According to r2SCAN+rVV10, CoPt(001)/BaO(100) (remark: this method failed a lab check: work of separation) has an ideal work of separation of 1.14 J/m².

According to r2SCAN+rVV10, ThTe(110)/rhombohedral CuAlO2(01-12) (remark: this method failed a lab check: work of separation) has an ideal work of separation of 1.31 J/m².

At the r2SCAN+rVV10 level, BiF3(010)/K2PdCl6(100) shows an ideal work of separation of 0.206 J/m², a shortest film–substrate distance of 2.75 Å and an interface dipole potential step ΔV of 0.452 eV.

At the r2SCAN+rVV10 with HSE06 band edges level, the KCl(110)/InS(100) heterojunction shows a VBO (KCl relative to InS) of -1.61 eV and a CBO (KCl relative to InS) of 3.10 eV.

According to r2SCAN+rVV10, CrO2(110)/B6As(10-11) has a shortest film–substrate distance of 1.41 Å and an interface dipole potential step ΔV of 0.372 eV.

At the r2SCAN+rVV10 with HSE06 band edges level, the GdNbO4(22-1)/CsO(010) heterojunction, lattice match 3 (remark: 4f levels left out) shows a VBO (GdNbO4 relative to CsO) of -1.99 eV and a CBO (GdNbO4 relative to CsO) of -0.0330 eV.

According to r2SCAN+rVV10, B6O(0001)/MgSe(100), lattice match 2 has an ideal work of separation of 0.900 J/m², a shortest film–substrate distance of 2.10 Å and an interface dipole potential step ΔV of 2.05 eV.

According to r2SCAN+rVV10, Pm-3m TbZn(110) on I-42d CuInS2(101) has a shortest film–substrate distance of 2.57 Å and an interface dipole potential step ΔV of -1.17 eV.

According to r2SCAN meta-GGA, the interface between Re and Ge(111) has an interfacial energy γ of 1.30 J/m².

At the r2SCAN+rVV10 level, Ni3Se2(10-11)/PdCoO2(01-12) shows an ideal work of separation of 1.38 J/m², a shortest film–substrate distance of 1.93 Å and a contact potential difference Φ(Ni3Se2) − Φ(PdCoO2) of -0.434 eV.

According to r2SCAN+rVV10 with HSE06 band edges, Pnma IrSi(101) on Pnma YF3(010) (remark: this method failed a lab check: a barrier's change between two metals on one substrate) has a Schottky barrier height for electrons of 3.99 eV and a Schottky barrier height for holes of 6.33 eV.

At the r2SCAN+rVV10 level, NbP(103)/ThSe2(001) (remark: this method failed a lab check: work of separation) shows an ideal work of separation of 1.20 J/m².

According to r2SCAN+rVV10 with HSE06 band edges, Fm-3m NaF(100) on P42/mnm SnO2(110), fit 2 has a VBO (NaF relative to SnO2) of -3.04 eV and a CBO (NaF relative to SnO2) of 2.94 eV.

According to r2SCAN+rVV10, Rh2P(100)/Ta2N(0001) has an ideal work of separation of 6.25 J/m², a shortest film–substrate distance of 2.53 Å and a contact potential difference Φ(Rh2P) − Φ(Ta2N) of -0.0961 eV.

At the r2SCAN meta-GGA level, a Ba3Pt/ZrO2 gate stack (remark: a learned potential made the glass) shows an electrode work function (WF) after interface cleavage of 2.34 eV.

At the r2SCAN+rVV10 level, Fdd2 Sr3As4(110) on Fddd SrN6(001) shows an ideal work of separation of 0.703 J/m², a shortest film–substrate distance of 2.67 Å and an interface dipole potential step ΔV of -1.12 eV.